orthorhombic O3 Sr1 (Aea2, orthorhombic) | DFT (PBEsol) | conduction-band effective mass 1.25 m_e
rhombohedral Au1 Ba2 N1 (R-3m, rhombohedral) | r2SCAN+D4 | conduction-band effective mass 0.25 m_e